DFT results

## Sc3SnO (space group P4/mbm)
BEEF-vdW results
DOS near EF (about ±0.2 eV): 0.795 states/eV per atom

## VMo2 (space group I4/mmm)
r2SCAN+SOC results
DOS near EF (about ±0.2 eV): 0.484 states/eV per atom

## MoHfN (space group #129), (100) slab, 9.5 Å film
optB88-vdW results
DOS near EF (about ±0.2 eV): 0.623 states/eV per atom

## CoMn3, film, in (0001) orientation,, about 8 Å thick, with Ru for the outermost Co
v2-sregTM results
DOS near EF (about ±0.2 eV): 1.010 states/eV per atom